{"compound": "loss of one I atom from adsorbed MoI2 to the surface, forming MoI* and I*, on Si-terminated MoSi2(112) in the tetragonal phase", "method": "harmonic transition-state theory on rev-vdW-DF2", "remark": "this method missed its lab check on barriers", "log10 of the forward rate constant in s⁻¹ (200 °C)": 8.5, "log10 of the forward rate constant in s⁻¹ (300 °C)": 9.1, "log10 of the forward rate constant in s⁻¹ (400 °C)": 9.6, "log10 of the backward rate constant in s⁻¹ (300 °C, per site at unit coverages)": 10.4}
{"compound": "gas-phase protolysis MoOCl4 + HN(CH3)2 → MoO(N(CH3)2)Cl3 + HCl", "method": "PW6B95-D3(BJ)//ωB97X-D3(BJ)", "remark": "the same calculation in ωB97M-V missed its lab check on activation energies", "activation enthalpy at 298 K (from separated reactants, singlet path) [kJ/mol]": 24.2}
{"compound": "substitutional F on the O site in amorphous In-Zn-O (In:Zn = 1:5)", "system": "at an O site originally bonded to Zn at 1.98 Å, In at 2.09 Å, In at 2.10 Å", "method": "DD-PBE0", "remark": "a learned potential made the glass; not checked against measurements; one site in one model; includes a lasting rearrangement of the glass", "transition level below conduction band (+1/-1) [eV]": -0.21}
{"compound": "aluminium nitride (AlN)", "system": "Mn substitutional on Al, neutral, 4 unpaired electrons, 1e20 defects/cm³, averaged over directions", "method": "HSE06 (partly with r2SCAN force constants) + T-matrix and Boltzmann transport", "remark": "the same calculation in r2SCAN missed its lab check; leaves out scattering by the defect's spin or reorientation", "reduction of the lattice thermal conductivity at 300 K [%]": 56, "added thermal resistivity at 300 K [m K/kW]": 3.8}
{"compound": "low quartz (silicon dioxide)", "system": "Ag substitutional on Si, charge -2, spin 1/2, about C2 symmetry, nucleus: Si with 4 O at 1.59 to 1.62 Å, 6.23 Å from the atom with the most spin, mean of 2 alike", "method": "DD-PBE0 on HSE06 geometries", "remark": "the isotropic part lacks core polarization", "isotropic ²⁹Si hyperfine coupling a [MHz]": -0.55, "axial ²⁹Si hyperfine coupling b (A∥ = a + 2b) [MHz]": -0.11}
{"compound": "the reaction cyclo[CH(SiCl3)CHCHCHCH]* → (Cp)* + SiCl3* on Si-terminated TaSi2(10-12)", "method": "harmonic transition-state theory on optB88-vdW//rev-vdW-DF2", "remark": "the same calculation in rev-vdW-DF2 missed its lab check on barriers", "log10 of the forward rate constant in s⁻¹ (200 °C)": -2.7, "log10 of the forward rate constant in s⁻¹ (300 °C)": 0.2, "log10 of the forward rate constant in s⁻¹ (400 °C)": 2.2, "log10 of the backward rate constant in s⁻¹ (300 °C, per site at unit coverages)": -3.5, "log10 of the reaction probability per collision from the gas (300 °C)": -8.3}
{"compound": "wurtzite Ga0.75Sc0.25N containing 8.33 at.% gadolinium relative to total cations", "system": "stress-free, one quasi-random Ga32Sc12Gd4N48 cell, single domain", "method": "HSE06", "remark": "not checked against measurements", "elastic constant C11 [GPa]": 272, "elastic constant C12 [GPa]": 137, "elastic constant C13 [GPa]": 117, "elastic constant C33 [GPa]": 230, "elastic constant C44 [GPa]": 77}
{"compound": "reaction NiCp2* → Ni(cyclo[CCHCHCHCH])(Cp)* + H* on Ni/Si-terminated NiSi(111) precovered with 2.6 H per nm²", "system": "1.54 nm² cell", "method": "harmonic transition-state theory on rev-vdW-DF2", "remark": "this method missed its lab check on clean surfaces' barriers; may be too fast, as any rise to the separated fragments isn't counted", "log10 of the forward rate constant in s⁻¹ (200 °C)": 4.4, "log10 of the forward rate constant in s⁻¹ (300 °C)": 6.1, "log10 of the forward rate constant in s⁻¹ (400 °C)": 7.3}
{"compound": "Si3N4 on the polar faces of Al0.25Ga0.75N", "system": "Si atom (bonded to 4 N at 1.70 to 1.88 Å; 2.8 Å from the defect's centre; 2.2 Å into the amorphous Si3N4 from the interface at the metal face (0001) of Al0.25Ga0.75N) at an N dangling bond (backed by two Si) (charge 0; spin moment 1 μB; 3.3 Å into the amorphous Si3N4 from the interface at the metal face (0001) of Al0.25Ga0.75N) in a stack", "method": "r2SCAN ΔSCF on HSE06 geometries", "remark": "atoms' shifts narrowly missed their lab check; one small model of the interface; the mean of any spin-split line; the frozen core made Si's shifts 12% too large in test molecules", "core-level Si 2p binding-energy shift (relative to the same atom without the defect) [eV]": 0.00}
{"compound": "bare Mo(110)", "system": "reaction Ru(tmm)(CO)3 → C7H5O3Ru* + H* (by C-H scission; Ru(tmm)(CO)3 = tricarbonyl(trimethylenemethane)ruthenium) at a full inhibitor layer of ethanol (bound by EtOH → C2H5O* + ½ H2; 5.9 per nm²), less one molecule per cell,, 1.54 nm² cell, gas at 10 Pa", "method": "transition-state theory on r2SCAN+rVV10", "remark": "not checked against measurements; a lower path may exist; from a constrained structure, not a true saddle; the inhibitors move aside, over an unknown barrier; the reference layer relaxed to a lower form; the top may be a constrained point on the way into the layer; with estimated vibrations", "Arrhenius activation energy of the reaction from the adsorbed state (250 °C) [eV]": 0.96, "log10 of the prefactor of the reaction from the adsorbed state in s⁻¹ (250 °C)": 14.0, "log10 of the rate constant of the reaction from the adsorbed state in s⁻¹ (250 °C)": 4.8, "log10 of the reverse rate constant in s⁻¹ (250 °C)": 1.4, "log10 of the reaction probability per collision (250 °C)": -10.0}
{"compound": "(031) twin boundary in C54 TiSi2", "system": "with a the shortest axis and c the longest", "method": "r2SCAN + Landauer transport", "remark": "this method missed its lab check on pure metals' clean boundaries", "specific resistance [fΩ m²]": 1.57, "mean electron reflection probability [%]": 48.9, "Landauer conductance per area [×10¹⁵ S/m²]": 0.3117}
{"compound": "gas-phase reaction Cl2 → 2 Cl", "method": "a collision-limit estimate on CCSD(T)//PBE0-D3(BJ) with Lindemann falloff", "remark": "not checked against measurements", "log10 of an upper bound on the rate constant in s⁻¹ (300 °C, in 100 Pa of N2)": -13.7}
{"compound": "cubic wolfram (W)", "space_group": "No. 229", "system": "in uniaxial strain normal to (100), lateral lattice held", "method": "PBEsol", "remark": "past the first instability in r2SCAN", "true tensile stress (at 36% tensile strain) [GPa]": 53.0}
{"compound": "amorphous InGaZnO4 of low density (4.75 g/cm³)", "system": "In atom (with a share of the trapped electrons; neighbours O at 2.19 and 2.44 Å; nearest metal Zn at 3.35 Å; 2.91 Å from the defect) at an O vacancy holding one H (charge -1; as H on metal; the missing O was bonded to 3 In; nearest metals In at 2.0 Å, In at 2.6 Å, In at 2.9 Å, Zn at 3.1 Å and In at 3.6 Å)", "method": "r2SCAN", "remark": "a learned potential made the glass; metals trap two of the electrons, and in HSE06 such forms are almost never as stable as charge +1", "gain of s electrons in the atom's sphere (relative to the same atom without the defect)": 0.41}
{"compound": "amorphous Si3N4 with 4.3 NH2 and 4.3 NH per nm²", "system": "TaCl5 adsorbed, 1.16 nm² cell", "method": "HSE06-D3(BJ)//r2SCAN+rVV10", "remark": "not checked against measurements; includes a surface proton's move; one patch of a glass that a learned potential made; the slab has a lower form", "molecular adsorption energy (negative if bound) [eV]": -2.29}
{"compound": "MnP-type WP", "space_group": "Pnma", "system": "r2SCAN structure, axes b < a < c", "method": "LAK + Boltzmann transport with a constant mean free path", "remark": "the same calculation in r2SCAN missed its lab check; so anisotropic that a polycrystal's value can lie far from the mean", "apparent carrier density from the size of the mean Hall coefficient at 295 K [×10²² cm⁻³]": 3.03, "Hall mobility at 295 K per nm of mean free path [cm²/(V s)]": 1.14}